Simulation summary

Compound & Space group & Functional & Remark & ΔE$_{mix}$ vs. C2/m Ga$_2$O$_3$ and C2/m Gd$_2$O$_3$ [meV per atom] \\
\hline
GdGaO3 & C2/m & GGA-PBEsol & doubtful: the cell and its end members may not have kept one structure & 126.8 \\